Simulation summary

Sr4Ca3Mg (P4/mmm), (100) surface, ending in half a plane of Sr over Ca3Mg | DFT-r2SCAN | average surface energy 0.53 J m⁻² | mean tensile surface stress τ (in-plane average) 0.2 N/m
AgMnO4 (P2_1/c), chromium atom occupying a manganese lattice site | r²SCAN with HSE06 band edges | no. of unpaired electrons for defect charge 0 1 | no. of unpaired electrons for defect charge -1 0.00
FeNbO4 (C2/m), neutral vacancy on the niobium sublattice, Nb-rich | r²SCAN+U | E_form 13.87 eV
Sr9Cu2Zn4O14 (100) surface (C2/m), O-terminated, with SrO2 beneath | DFT-r2SCAN | vertical relaxation of surface oxygen (negative towards the centre of the slab) 0.02 Å
URhIn (10-10) surface (P-62m), U-terminated, with Rh beneath | DFT-r2SCAN | vertical relaxation of surface uranium (negative towards the centre of the slab) -0.26 Å
MgZn3O4 (Cm), Li on Zn's site, site 2a at 0.25 0 0.91, in the growth that favours it most | r²SCAN with HSE06 band edges (remark: further charges may be stable) | E_f(q = +1, EF = E_VBM) 2.26 eV | E_f(q = 0, EF = E_VBM) 1.62 eV | E_f(q = -1, EF = E_VBM) 2.31 eV
tetragonal Al2S3 (112) surface, terminated by a half layer of AlS2, with AlS2 and S beneath | DFT-r2SCAN | surface energy 0.43 J m⁻²
KTm2Cu3Se5 (Cmcm), neutral vacancy on the potassium sublattice, K-rich | DFT-r2SCAN | formation energy before relaxation 2.80 eV
Ag3F8 (010) surface (P2_1/c), F-terminated, with Ag and F beneath, from the bulk band edges | DFT-r2SCAN | conduction band minimum below the vacuum level 8.78 eV
LaZn2GaAl (Imm2), (011) surface, ending in half a plane of La over Zn | DFT-r2SCAN | workfunction 3.03 eV
SnO (130) surface (Pmn2_1), SnO-terminated, with SnO beneath | r²SCAN+rVV10 | surface energy 0.48 J m⁻²
CaWO4 (I41/a), (101) surface, ending in CaO over O, from the bulk band edges | DFT-HSE06 | ionization energy 7.18 eV
Ce4Tm11S22 (20-1) surface (C2/m), terminated by 2 S (out of CeS3), with Tm beneath | DFT-r2SCAN | workfunction 5.30 eV
bixbyite Ho2O3 (111) surface, terminated by 3 O, with 3 O and 3 O beneath, from the bulk band edges | DFT-HSE06 (remark: 4f levels left out) | conduction band minimum below the vacuum level 1.43 eV
BaRu2Ge2 (010) surface (Fddd), Ge-terminated, with BaRu2 beneath | DFT-r2SCAN | workfunction 3.83 eV
CaIr2P2 (10-10) surface (P3_221), P-terminated, with Ir beneath, from the bulk band edges | DFT-r2SCAN | conduction band minimum below the vacuum level 4.37 eV